We ran DFT-LDA on tetragonal ScBiAl2O6 (I-42m) (under 5 GPa) and found that its calculated band gap is 2.7 eV.
When trigonal CoAg2 (P-3m1) is calculated with TPSS (remark: not the ground state), the density of states within about 0.2 eV of the Fermi level is 0.708 states/eV per atom, the mean Fermi velocity is 4.533 10⁵ m/s, the spin polarisation near the Fermi level is -60.71 % and the largest spin moment on one atom is 1.796 μB.